With r²SCAN, we obtain for YAg3In2 [C2/m, No. 12] an ε″ (interband, 0.5 eV) of 71, an ε″ (interband, 0.75 eV) of 55, an ε″ (interband, 1 eV) of 46, an ε″ (interband, 1.25 eV) of 33, an ε″ (interband, 1.5 eV) of 29 and an ε″ (interband, 2 eV) of 17.
Calculations on PtRh3Te8 [C2/m] with r2SCAN+rVV10 yield an ε″ (interband, 0.5 eV) of 26, an ε″ (interband, 0.75 eV) of 26, an ε″ (interband, 1 eV) of 23, an ε″ (interband, 1.25 eV) of 23, an ε″ (interband, 1.5 eV) of 24 and an ε″ (interband, 2 eV) of 22.
Calculations on Zr2TiAgO [P4/mmm, No. 123] with r²SCAN yield an ε″ (interband, 0.5 eV) of 61, an ε″ (interband, 0.75 eV) of 43, an ε″ (interband, 1 eV) of 34, an ε″ (interband, 1.25 eV) of 26, an ε″ (interband, 1.5 eV) of 23 and an ε″ (interband, 2 eV) of 21.
Calculations on Fe2TaGe [Fm-3m, No. 225] with r²SCAN yield an ε″ (interband, 0.5 eV) of 23, an ε″ (interband, 0.75 eV) of 20, an ε″ (interband, 1 eV) of 20, an ε″ (interband, 1.25 eV) of 18, an ε″ (interband, 1.5 eV) of 19 and an ε″ (interband, 2 eV) of 21.
With r²SCAN, we obtain for Y3Mg3IrCu2 [P-62m, No. 189] an ε″ (interband, 0.5 eV) of 77, an ε″ (interband, 0.75 eV) of 57, an ε″ (interband, 1 eV) of 32, an ε″ (interband, 1.25 eV) of 25, an ε″ (interband, 1.5 eV) of 18 and an ε″ (interband, 2 eV) of 14.
Calculations on Ta2Fe [I4/mmm, No. 139] with r²SCAN yield an ε″ (interband, 0.5 eV) of 43, an ε″ (interband, 0.75 eV) of 38, an ε″ (interband, 1 eV) of 34, an ε″ (interband, 1.25 eV) of 39, an ε″ (interband, 1.5 eV) of 35 and an ε″ (interband, 2 eV) of 31.
With r²SCAN, we obtain for cubic perovskite BaRuO3 an ε″ (interband, 3 eV) of 6.6 and an ε″ (interband, 5 eV) of 4.5.
Calculations on TaNiSe5 [Cmcm] with r2SCAN+rVV10 yield an ε″ (interband, 0.5 eV) of 26, an ε″ (interband, 0.75 eV) of 25, an ε″ (interband, 1 eV) of 23, an ε″ (interband, 1.25 eV) of 16, an ε″ (interband, 1.5 eV) of 15 and an ε″ (interband, 2 eV) of 15.